We ran PBEsol on CsLi2Sb (Fm-3m) (remark: without LO-TO splitting) and found that its maximum zone-center phonon frequency (no LO-TO splitting) is 189 cm^-1.
When Co2NiSn2 (R3m, #160) is calculated with PET-OMat-S (machine-learned potential), the volume per atom is 14.9 Å³/atom.
We ran PBEsol on W2N (ditungsten nitride) (P6_3/mmc, #194) ((10-10)-plane biaxial strain: +3%) and found that its lowest optical phonon frequency at Γ (imaginary shown as negative) is 52.53 cm^-1.
We ran LDA on WFe5 (P-62m, #189) (constrained to the WNi5 lattice) and found that its density of states N(E) averaged over approximately EF ± 0.2 eV is 1.260 states/eV per atom, its maximum site-projected spin moment is 0.003 μB and its spin polarization near the Fermi level is -0.10 %.
We ran r2SCAN on ScGaAl2N4 (P-42m) and found that its lowest optical phonon frequency at Γ (imaginary shown as negative) is 207.7 cm^-1, its average κL at 300 K is 71.39 W m-1 K-1, its 300 K lattice thermal conductivity (LTC) transverse to the c axis is 72.73 W m-1 K-1, its κL,c(300 K) is 68.71 W m-1 K-1 and its mean κ_lat of the monoisotopic crystal at T = 300 K is 73.14 W m-1 K-1.
We ran PBEsol0 on ZnTe (zinc telluride) (P4_2/mnm, #136) and found that its theoretical VBM–CBM gap is 3.01 eV. Experimentally, ZnTe (zincblende, F-43m) has a band gap of 2.3 eV.
We ran r2SCAN on MgLiCuSnS4 (I-4) (+2% biaxial strain in the (001) plane) (remark: without LO-TO splitting) and found that its maximum zone-center phonon frequency (no LO-TO splitting) is 373 cm^-1.
We ran r2SCAN on Hf2ZrTiO8 (Cmm2, #35) and found that its a-axis lattice constant is 6.754 Å, its b-axis length is 6.776 Å, its c is 6.336 Å, its volumetric mass density is 7.147 g/cm³, its mean nearest-neighbour distance is 2.021 Å and its distance from hafnium to the closest atom in its first coordination shell is 2.061 Å.
We ran r2SCAN on Ba4H4IBr3 (I4mm, #107) and found that its lowest optical phonon frequency at Γ (imaginary shown as negative) is 59.88 cm^-1, its mean electronic dielectric constant ε∞ is 3.780, its polarization-averaged long-wavelength refractive index is 1.944 and its optical birefringence (extraordinary minus ordinary) is -0.013.
We ran HSE06 on Fe3Ni2 (C2/m, #12) and found that its lowest optical phonon frequency at Γ (imaginary shown as negative) is 126.9 cm^-1.
When VInSbF6 (P3, #143) ((0001)-plane biaxial strain: +1%) is calculated with rVV10, the lowest optical phonon frequency at Γ (imaginary shown as negative) is 77.00 cm^-1.
We ran HSE06 on Rb4TeHI (I4mm, #107) and found that its largest normal-mode wavenumber at the simulation cell's Brillouin-zone center is 636.0 cm^-1.
When YSc3S8 (P1, #1) is calculated with PBEsol, the hole eff. mass (directional harmonic avg.) is 0.845 m₀, the Voigt–Reuss–Hill shear modulus is 35.55 GPa, the polycrystalline Young's modulus (Hill) is 93.27 GPa, the largest normal-mode wavenumber at the simulation cell's Brillouin-zone center is 509.5 cm^-1, the energy relative to the composition-weighted average of YS2 and ScS2 in their C2/m forms is 10.54 meV atom⁻¹ and the isotropic Poisson ratio (VRH) is 0.312.
We ran HSE06 on CuAgHgSnSe4 (I-4, #82) and found that its theoretical Eg (direct) is 0.249 eV.
We ran r2SCAN+D3(BJ) on ZrSnS3Te (P3m1, #156) and found that its density of states N(E) averaged over approximately EF ± 0.2 eV is 0.245 states/eV per atom.
We ran r2SCAN on CsRb2At3 (P-3m1, #164) ((0001)-plane biaxial strain: +0.5%) and found that its a-axis lattice constant is 5.468 Å, its c is 13.29 Å, its volumetric mass density is 4.506 g/cm³, its mean nearest-neighbour distance is 3.833 Å, its distance from cesium to the closest atom in its first coordination shell is 3.955 Å and its maximum distance from Cs to its first-shell neighbors is 3.955 Å.
When Sc2MgSi2 (P4/mbm, #127) is calculated with HSE06, the theoretical VBM–CBM gap is 0.00 eV.
We ran SG4 on hexagonal osmium monoboride and found that its volume per atom is 10.2 Å³/atom.
We ran r2SCAN on TiWPtAl3 (Amm2, #38) (-3% axial strain in the [010] direction) and found that its lowest optical phonon frequency at Γ (imaginary shown as negative) is 107.3 cm^-1.
When RuCuZn2 (Fm-3m, #225) is calculated with PBEsol, the electron-phonon resistivity at 300 K is 6.0 μΩ-cm.
When Hf2Mn3Fe (R-3m, #166) (uniaxial ε_[0001] = +2%, ε⊥ = 0) is calculated with HSE06, the magnetization M is 1.83 Bohr magnetons per atom.
We ran PET-MAD-S 1.6 (machine-learned potential) on Y3PdCu2 (P4/mmm, #123) and found that its volume per atom is 21.0 Å³/atom.
When ordered Hg0.25Mg0.75Te (Amm2, #38) (-1% axial strain in the [001] direction) is calculated with LDA, the volume per atom is 33.2 Å³/atom.
When ordered Ba0.5Ca0.5O (P4/mmm, #123) is calculated with PBEsol, the volume per atom is 17.8 Å³/atom.